{"compound": "GdGeSbO6", "space_group": "P312", "method": "DFT (r2SCAN)", "minimum Ge–O interatomic distance [angstrom]": 1.90, "minimum Sb–O interatomic distance [angstrom]": 1.98, "minimum Gd–O interatomic distance [angstrom]": 2.35}
{"compound": "V3Mn", "space_group": "Cmcm", "method": "DFT (r2SCAN)", "minimum V–Mn interatomic distance [angstrom]": 2.52}
{"compound": "LaZn3Ge", "space_group": "Cmcm", "method": "DFT (r2SCAN)", "minimum Zn–Ge interatomic distance [angstrom]": 2.49, "shortest Zn–Zn distance [angstrom]": 2.52, "minimum La–Ge interatomic distance [angstrom]": 3.23}
{"compound": "CuSnSbTe3", "space_group": "P21/m", "method": "r2SCAN+rVV10", "shortest Cu–Cu distance [angstrom]": 2.48, "minimum Cu–Te interatomic distance [angstrom]": 2.58, "minimum Sb–Te interatomic distance [angstrom]": 2.95, "minimum Sn–Te interatomic distance [angstrom]": 3.02}
{"compound": "NiCu2Al2", "space_group": "C2/c", "method": "DFT (r2SCAN)", "minimum Cu–Al interatomic distance [angstrom]": 2.47, "minimum Ni–Al interatomic distance [angstrom]": 2.47}
{"compound": "PdAuF4", "space_group": "C2/c", "method": "DFT (r2SCAN)", "minimum Pd–F interatomic distance [angstrom]": 2.00, "minimum Au–F interatomic distance [angstrom]": 2.01}
{"compound": "TaAl12", "space_group": "Im-3", "method": "DFT (r2SCAN)", "minimum Ta–Al interatomic distance [angstrom]": 2.75}
{"compound": "SrCu3Ga2", "space_group": "Cmcm", "method": "DFT (r2SCAN)", "minimum Cu–Ga interatomic distance [angstrom]": 2.47, "shortest Cu–Cu distance [angstrom]": 2.50, "minimum Sr–Cu interatomic distance [angstrom]": 3.16}